First-principles data

formula & space group & system & method & remark & result \\
\hline
rhombohedral yttrium oxyfluoride & - & substitutional Gd impurity at the Y site (Gd_Y) & DD-RSH-CAM & this charge state isn't settled & distance from the Gd atom to its nearest neighbour, O (charge -1) 2.31 Å; displacement of the Gd atom from the lattice site (charge -1) 0.06 Å; distance from the Gd atom to its nearest neighbour, O (charge -2) 2.30 Å; displacement of the Gd atom from the lattice site (charge -2) 0.13 Å \\
HZO & P21, #4 & substitutional Gd impurity at the Zr site (Gd_Zr), an ordered alloy & DD-RSH-CAM & - & distance from the Gd atom to its nearest neighbour, O (charge +1) 2.17 Å; displacement of the Gd atom from the lattice site (charge +1) 0.13 Å; distance from the Gd atom to its nearest neighbour, O (charge -1) 2.18 Å; displacement of the Gd atom from the lattice site (charge -1) 0.07 Å \\
indium gallium zinc oxide & R3m, #160 & substitutional Gd impurity at the In site (Gd_In) & r2SCAN & this charge state isn't settled & distance from the Gd atom to its nearest neighbour, O (charge +1) 2.27 Å; displacement of the Gd atom from the lattice site (charge +1) 0.20 Å \\